Task: estimate the r²SCAN result for NiSiAsP2 (Cm, No. 8).
Answer: L* 73, CIELAB a* -1, b* value 1 and C* (CIELAB color) 1

Q: What does r²SCAN give for CaLaMgAg (F-43m)?
A: The L* is 77, the CIELAB a* is -8, the b* value is 7 and the C* (CIELAB color) is 10.

Task: estimate the r²SCAN result for Pd8PTe2 (C2/m, No. 12).
Answer: L* 74, CIELAB a* 2, b* value 3 and C* (CIELAB color) 4

Task: estimate the r²SCAN result for In3IrMgLa (Pmma, No. 51).
Answer: L* 81, CIELAB a* -3, b* value 6 and C* (CIELAB color) 7

Q: What does r²SCAN give for Ta3NbGa2B2 (P3m1)?
A: The L* is 74, the CIELAB a* is 1, the b* value is 2 and the C* (CIELAB color) is 3.

Q: What does r²SCAN give for Ca2YRh9 (R-3m)?
A: The L* is 85, the CIELAB a* is 0.00, the b* value is 3 and the C* (CIELAB color) is 3.

Q: What does r²SCAN give for AlAuMgSc (F-43m, No. 216)?
A: The L* is 70, the CIELAB a* is 12, the b* value is -3 and the C* (CIELAB color) is 13.

Task: estimate the r²SCAN result for Y2Rh2Au (P4/mbm).
Answer: L* 80, CIELAB a* 1, b* value 2 and C* (CIELAB color) 2

Task: estimate the r²SCAN result for ZnPt2Mn (I4/mmm, No. 139).
Answer: L* 82, CIELAB a* -1, b* value -1 and C* (CIELAB color) 1

Task: estimate the r²SCAN+rVV10 result for Ba2AgAuP2 (P-6m2).
Answer: L* 72, CIELAB a* -7, b* value 5 and C* (CIELAB color) 9

Task: estimate the r²SCAN result for Sr6Rh2Pd (P-31m).
Answer: L* 75, CIELAB a* 2, b* value 6 and C* (CIELAB color) 7

Task: estimate the r²SCAN result for In2PtLa5 (Pbam, No. 55).
Answer: L* 80, CIELAB a* -2, b* value 5 and C* (CIELAB color) 5

Task: estimate the r²SCAN result for SrPtRuO6 (P312).
Answer: L* 45, CIELAB a* 2, b* value -9 and C* (CIELAB color) 9

Task: estimate the r²SCAN result for InZnPdHf (F-43m, No. 216).
Answer: L* 74, CIELAB a* 3, b* value 5 and C* (CIELAB color) 6

Task: estimate the r²SCAN+rVV10 result for AgGa2Te4 (P-42m).
Answer: L* 56, CIELAB a* -1, b* value -9 and C* (CIELAB color) 9

Q: What does r²SCAN give for AuTa2Ti (P4mm, No. 99)?
A: The L* is 78, the CIELAB a* is 0.00, the b* value is 5 and the C* (CIELAB color) is 5.

Q: What does r²SCAN give for KSrReH9 (Pnma)?
A: The L* is 47, the CIELAB a* is -2, the b* value is 15 and the C* (CIELAB color) is 15.

Q: What does r²SCAN give for Ga2Pd4Y2Ca (C2/m, No. 12)?
A: The L* is 78, the CIELAB a* is 3, the b* value is 11 and the C* (CIELAB color) is 11.

Task: estimate the r²SCAN result for BaAu4Al (C2/m).
Answer: L* 81, CIELAB a* -1, b* value 3 and C* (CIELAB color) 3

Q: What does r²SCAN give for TiMgSc2N (P4/mmm, No. 123)?
A: The L* is 75, the CIELAB a* is -4, the b* value is 5 and the C* (CIELAB color) is 6.

Q: What does r²SCAN give for Cu6CeO8Br (Fm-3m, No. 225)?
A: The L* is 58, the CIELAB a* is 1, the b* value is 1 and the C* (CIELAB color) is 2.

Task: estimate the r²SCAN result for YPd3Ga2 (P6/mmm).
Answer: L* 80, CIELAB a* -4, b* value 18 and C* (CIELAB color) 19

Task: estimate the r²SCAN result for Au3PdSr2 (Pmm2, No. 25).
Answer: L* 70, CIELAB a* -1, b* value 4 and C* (CIELAB color) 4

Q: What does r²SCAN give for ZnCoZr2 (P4/mmm, No. 123)?
A: The L* is 77, the CIELAB a* is 0.00, the b* value is 5 and the C* (CIELAB color) is 5.

Task: estimate the r²SCAN result for PtCa4N (C2/c, No. 15).
Answer: L* 61, CIELAB a* 7, b* value 6 and C* (CIELAB color) 9

Q: What does r²SCAN give for Ru12Sc2Si7 (P-6, No. 174)?
A: The L* is 80, the CIELAB a* is -1, the b* value is 0.00 and the C* (CIELAB color) is 1.

Task: estimate the r²SCAN+rVV10 result for La4ZrAs5 (I4).
Answer: L* 68, CIELAB a* -1, b* value 1 and C* (CIELAB color) 2

Q: What does r²SCAN give for GaZn2RhSr (P4/mmm, No. 123)?
A: The L* is 70, the CIELAB a* is 1, the b* value is -6 and the C* (CIELAB color) is 6.

Q: What does r²SCAN give for Al2Au8Y (C2/m, No. 12)?
A: The L* is 84, the CIELAB a* is 1, the b* value is 3 and the C* (CIELAB color) is 3.

Q: What does r²SCAN give for Zn3WHf4 (P4/mmm, No. 123)?
A: The L* is 76, the CIELAB a* is 0.00, the b* value is 2 and the C* (CIELAB color) is 2.

Q: What does r²SCAN give for Bi2SnPd8 (Immm, No. 71)?
A: The L* is 82, the CIELAB a* is 1, the b* value is 5 and the C* (CIELAB color) is 5.

Q: What does r²SCAN give for Co3CaB2 (P6/mmm, No. 191)?
A: The L* is 72, the CIELAB a* is 3, the b* value is 1 and the C* (CIELAB color) is 3.